Calculated properties

Within DFT-PBEsol, Al₃CeCu (Fmm2, no. 42) is found to have a lattice constant a of 5.942 Å, a lattice constant b of 5.944 Å, a lattice constant c of 10.40 Å, a density of 5.145 g/cm³, a mean distance to the nearest neighbour of 2.527 Å and a mean distance from Ce to its 16 nearest neighbours of 3.272 Å.
GeInTe (C2/m, no. 12) was studied in r2SCAN+rVV10, where its lattice constant a equals 7.257 Å, its lattice constant b equals 4.193 Å, its lattice constant c equals 12.49 Å, its density equals 5.609 g/cm³, its mean distance to the nearest neighbour equals 2.657 Å and its mean distance from Ge to its 4 nearest neighbours equals 2.557 Å.
AgSi₂SrZn (I4̄m2, no. 119) was studied in DFT (r2SCAN), where its lattice constant a equals 4.321 Å, its lattice constant c equals 10.47 Å, its density equals 5.386 g/cm³ and its mean distance to the nearest neighbour equals 2.639 Å.
Within hybrid DFT (HSE06), Ba₂InO₆Ru (Fm3̄m, no. 225) (+0.5% (111) biaxial strain) (remark: not the ground state) is found to have a lattice constant a of 8.205 Å, a density of 7.054 g/cm³, a mean distance to the nearest neighbour of 2.157 Å, a shortest distance from In to its first shell of neighbours of 2.154 Å, a longest distance from In to its first shell of neighbours of 2.154 Å and a strain normal to the (111) plane of -0.367 %.